At the r2SCAN+SOC level, the (11-20) surface of RbY2TlS4 [P-6m2] (6.0 Å film) (remark: doubtful: it includes the strain energy of another functional's geometry) shows a surface energy per unit area of 0.7 J m-2.
At the DFT-PBEsol level, the (010) surface of La2GaAl5 [Amm2] (9.9 Å film) shows a surface energy per unit area of 1.3 J m-2.
At the DFT-PBEsol level, a (010) slab of La2YIn3Te6 [C2/m] (20.0 Å thick layer) shows a surface energy per unit area of 0.5 J m-2.
According to WC, a (110) slab of Na2LiRhH6 [Fm-3m] (7.6 Å thick layer) (remark: doubtful: it includes the strain energy of another functional's geometry) has a surface energy per unit area of 0.6 J m-2.
According to OFR2, a (010) slab of IrGaAl4 [I41/amd] (8.4 Å thick layer) (remark: doubtful: it includes the strain energy of another functional's geometry) has a surface energy per unit area of 1.4 J m-2.
At the DFT-r2SCAN level, a (110) slab of MgZrZn2 [P4/mmm] (6.5 Å thick layer) shows a surface energy per unit area of 1.3 J m-2.
At the GAM level, a (11-20) slab of CoNi3Cu3 [R3m] (6.2 Å thick layer) (remark: doubtful: it includes the strain energy of another functional's geometry) shows a surface energy per unit area of 2.0 J m-2.
According to DFT-HSE06, a (010) slab of AuAsTe [Cm] (6.0 Å thick layer) (remark: doubtful: it includes the strain energy of another functional's geometry) has a surface energy per unit area of 0.3 J m-2.
According to MACE-MPA-0+D3(BJ) (machine-learned potential), a (010) slab of Na5InO4 [Pmmn] (15.2 Å thick layer) has a surface energy per unit area of 0.9 J m-2.
According to PET-OMat-S (machine-learned potential), a (110) slab of ordered TiIn0.8Ga0.2 [P4/mmm] (4.1 Å thick layer) has a surface energy per unit area of 1.1 J m-2.
According to DFT-r2SCAN, the (11-20) surface of Ru2Co [P-6m2] (5.3 Å film) (remark: doubtful) has a surface energy per unit area of 2.9 J m-2.
According to MACE-MPA-0 (machine-learned potential), a (110) slab of Y2CuGa [P4/mmm] (12.1 Å thick layer) has a surface energy per unit area of 1.0 J m-2.
At the DFT-PBEsol level, a (110) slab of Fe2CoGe [F-43m] (8.0 Å thick layer) shows a surface energy per unit area of 2.2 J m-2.
At the DFT-HSE06 level, a (101) slab of La2Sc4Ge3O2 [I4/mmm] (8.4 Å thick layer) (remark: doubtful: it includes the strain energy of another functional's geometry) shows a surface energy per unit area of 1.2 J m-2.
According to DFT-HSE06, a (010) slab of K2PdS2 [Cmc21] (17.2 Å thick layer) has a surface energy per unit area of 0.5 J m-2.
At the WC level, the (001) surface of SrPtH4 [Immm] (14.0 Å film) (remark: doubtful: it includes the strain energy of another functional's geometry) shows a surface energy per unit area of 0.3 J m-2.